{"formula": "La2IrAgAu", "sg": "P4/nmm", "xc": "r²SCAN", "Im ε_inter at ħω = 3 eV": 13, "Im ε_inter at ħω = 5 eV": 7.4}
{"formula": "orthorhombic Ga2Pt2Ba", "sg": "#70", "xc": "r²SCAN", "Im ε_inter at ħω = 0.5 eV": 45, "Im ε_inter at ħω = 0.75 eV": 42, "Im ε_inter at ħω = 1 eV": 37, "Im ε_inter at ħω = 1.25 eV": 23, "Im ε_inter at ħω = 1.5 eV": 17, "Im ε_inter at ħω = 2 eV": 12}
{"formula": "monoclinic ZnPt6Ba2As", "sg": "#12", "xc": "r²SCAN", "Im ε_inter at ħω = 3 eV": 13, "Im ε_inter at ħω = 5 eV": 5.1}
{"formula": "Mo6GaGe", "sg": "Pm-3", "xc": "r²SCAN", "Im ε_inter at ħω = 0.5 eV": 74, "Im ε_inter at ħω = 0.75 eV": 52, "Im ε_inter at ħω = 1 eV": 40, "Im ε_inter at ħω = 1.25 eV": 30, "Im ε_inter at ħω = 1.5 eV": 36, "Im ε_inter at ħω = 2 eV": 33}
{"formula": "orthorhombic Ga5Cu", "sg": "#65", "xc": "r²SCAN", "Im ε_inter at ħω = 0.5 eV": 93, "Im ε_inter at ħω = 0.75 eV": 82, "Im ε_inter at ħω = 1 eV": 65, "Im ε_inter at ħω = 1.25 eV": 54, "Im ε_inter at ħω = 1.5 eV": 37, "Im ε_inter at ħω = 2 eV": 26}
{"formula": "tetragonal Ga4ZnBa2Si3", "sg": "#115", "xc": "r²SCAN", "Im ε_inter at ħω = 3 eV": 18, "Im ε_inter at ħω = 5 eV": 6.8}
{"formula": "tetragonal RuFe4V5", "sg": "#123", "xc": "r²SCAN", "Im ε_inter at ħω = 0.5 eV": 74, "Im ε_inter at ħω = 0.75 eV": 35, "Im ε_inter at ħω = 1 eV": 27, "Im ε_inter at ħω = 1.25 eV": 27, "Im ε_inter at ħω = 1.5 eV": 25, "Im ε_inter at ħω = 2 eV": 20}
{"formula": "orthorhombic Y5Si2As2", "sg": "#64", "xc": "r²SCAN", "Im ε_inter at ħω = 0.5 eV": 32, "Im ε_inter at ħω = 0.75 eV": 17, "Im ε_inter at ħω = 1 eV": 14, "Im ε_inter at ħω = 1.25 eV": 8.7, "Im ε_inter at ħω = 1.5 eV": 11, "Im ε_inter at ħω = 2 eV": 14}
{"formula": "La6PTe3S2", "sg": "C2/m", "xc": "r²SCAN+rVV10", "Im ε_inter at ħω = 0.5 eV": 80, "Im ε_inter at ħω = 0.75 eV": 25, "Im ε_inter at ħω = 1 eV": 22, "Im ε_inter at ħω = 1.25 eV": 13, "Im ε_inter at ħω = 1.5 eV": 5.3, "Im ε_inter at ħω = 2 eV": 2.2}
{"formula": "cubic Ni4CaSb12", "sg": "#204", "xc": "r²SCAN", "Im ε_inter at ħω = 3 eV": 21, "Im ε_inter at ħω = 5 eV": 6.4}
{"formula": "cubic In7PtGeO8", "sg": "#216", "xc": "r²SCAN", "Im ε_inter at ħω = 3 eV": 9.3, "Im ε_inter at ħω = 5 eV": 4.2}
{"formula": "monoclinic AuCu3Pt", "sg": "#15", "xc": "r²SCAN", "Im ε_inter at ħω = 0.5 eV": 64, "Im ε_inter at ħω = 0.75 eV": 23, "Im ε_inter at ħω = 1 eV": 18, "Im ε_inter at ħω = 1.25 eV": 19, "Im ε_inter at ħω = 1.5 eV": 20, "Im ε_inter at ħω = 2 eV": 17}